| formula | system | method | remark | change in diffusion activation energy from bulk to boundary (direction of lowest activation energy) [eV] | activation energy in the easiest direction minus the bulk value, plus the segregation energy [eV] |
|---|---|---|---|---|---|
| Re diffusion along the Σ11 (113)[1-10] symmetric tilt grain boundary in fcc Ir | - | r²SCAN | this method missed its lab check; not relaxed in its magnetic state | -1.91 | -1.96 |
| diffusion of Pd along the coincidence interface between Cu(111) and Ti-terminated TiN(111) | matched at 4:3 surface cells, rotated by 30°, TiN strained by -2.4% and -2.4% | RPBE | the same calculation in r2SCAN missed its lab check; an idealized interface; may depend on the cell's width | -0.42 | -0.68 |